First-principles data

compound & system & theory & remark & result \\
\hline
MnP-type RhSi(010) with a thin melt-quenched SiO$_2$ cap & 38×10¹⁸ atoms/m² layer, arithmetic mean of 2 samples, lateral supercell area 142 Å² & PBEsol + Boltzmann transport & the same calculation in r2SCAN missed its lab check on pure metals; a learned potential made the layer & fraction of drift momentum lost in surface scattering, 1 - p (0 if specular) 0.938; excess resistivity × film thickness per surface, thick-film limit, mean over current directions 179.82 μΩ cm nm; (ρ$_{film}$ − ρ$_0$)·t/2 for a thick film with two identical surfaces, j ∥ [100] 309.48 μΩ cm nm; (ρ$_{film}$ − ρ$_0$)·t/2 for a thick film with two identical surfaces, j ∥ [001] 50.24 μΩ cm nm \\
SiC/Cu(110) interface with fcc Cu and a thin melt-quenched SiC layer & 44×10¹⁸ atoms/m² layer, arithmetic mean of 2 samples, lateral supercell area 108 Å² & LAK + Boltzmann transport & the same calculation in r2SCAN missed its lab check; a learned potential made the layer & fraction of drift momentum lost in surface scattering, 1 - p (0 if specular) 0.978; excess resistivity × film thickness per surface, thick-film limit, mean over current directions 12.89 μΩ cm nm; (ρ$_{film}$ − ρ$_0$)·t/2 for a thick film with two identical surfaces, j ∥ [1$\bar{1}$0] 13.41 μΩ cm nm; (ρ$_{film}$ − ρ$_0$)·t/2 for a thick film with two identical surfaces, j ∥ [001] 12.36 μΩ cm nm \\